Formula & Symmetry & Theory & Remark & Result \\
\hline
CuGa15As15I & Cm & r2SCANh & - & ΔE vs. competing phases 46 meV atom⁻¹ \\
ZnRe$_6$Mo$_2$W$_3$Hf$_6$ & C2 & r2SCAN & - & ΔE vs. competing phases 22 meV atom⁻¹; density of states at the Fermi level 0.58 per eV per atom \\
ilmenite-type CuVO3 & R-3 & r2SCAN+U & - & ΔE vs. competing phases 16 meV atom⁻¹ \\
LiAl5Sb4Te2 & C2 & r2SCAN+rVV10 & - & ΔE vs. competing phases 37 meV atom⁻¹ \\
La3Pd15Bi2 & P63/mmc & r2SCAN & with spin-orbit coupling & ΔE vs. competing phases 44 meV atom⁻¹ \\
WTa$_3$SnBi$_3$O$_{16}$ & P$\bar{1}$ & r2SCAN & - & ΔE vs. competing phases 9 meV atom⁻¹ \\
Cu5GaSi2Se8 & P1 & r2SCANh & - & ΔE vs. competing phases 34 meV atom⁻¹ \\
MnGaO$_3$ (manganese gallium oxide) & P$\bar{1}$ & r2SCAN & - & ΔE vs. competing phases 17 meV atom⁻¹ \\
Li4Mg24Zn8Hf3O40 & P1 & r2SCAN & - & ΔE vs. competing phases 94 meV atom⁻¹ \\
NiGaF7 & Pmma & r2SCAN+rVV10 & - & ΔE vs. competing phases 48 meV atom⁻¹ \\
Ru3Ir & R-3m & r2SCAN & with spin-orbit coupling & ΔE vs. competing phases 41 meV atom⁻¹ \\
Cd$_6$Cu$_{12}$Si$_5$As$_2$Te$_{11}$S$_{12}$ & P1 & r2SCANh & with spin-orbit coupling & ΔE vs. competing phases 91 meV atom⁻¹ \\
Zn2Be3Ge2Si3N10 & Pmc21 & HSE06 & - & ΔE vs. competing phases 47 meV atom⁻¹ \\
Al₂Mg₂LiPTe₄ & P2₁ & r2SCAN & - & ΔE vs. competing phases 50 meV atom⁻¹ \\
AlP (aluminum phosphide) & P6cc & r2SCAN & - & ΔE vs. competing phases 156 meV atom⁻¹ \\
NaGdOs$_3$Si$_3$ (sodium gadolinium osmium silicide) & P4/nmm & r2SCAN & - & ΔE vs. competing phases 23 meV atom⁻¹; density of states at the Fermi level 0.29 per eV per atom \\
Ca$_5$Ba$_3$Na$_2$B$_6$N$_{12}$ & P2/m & r2SCAN & - & ΔE vs. competing phases -7 meV atom⁻¹ \\
Nb2CuZn2Al & Cmcm & r2SCAN & - & ΔE vs. competing phases 10 meV atom⁻¹; E$_{coh}$ 4.17 eV atom⁻¹; density of states at the Fermi level 0.43 per eV per atom \\
monoclinic AlGaO$_3$ & C2/m & r2SCAN & - & ΔE vs. competing phases 2 meV atom⁻¹ \\
WB (tungsten monoboride) & Pnma & r2SCAN & - & ΔE vs. competing phases 34 meV atom⁻¹; density of states at the Fermi level 0.41 per eV per atom \\
CsZr$_4$N$_5$ (cesium zirconium nitride) & R$\bar{3}$m & r2SCAN & - & ΔE vs. competing phases 41 meV atom⁻¹ \\
Mg2In12Sn10PTe23 & Imm2 & r2SCAN+rVV10 & with spin-orbit coupling & ΔE vs. competing phases 61 meV atom⁻¹ \\
Mg6B14O25(PO4)Cl & F23 & r2SCAN & - & ΔE vs. competing phases 30 meV atom⁻¹ \\
SnWO4 & P213 & r2SCAN & with spin-orbit coupling & ΔE vs. competing phases 32 meV atom⁻¹ \\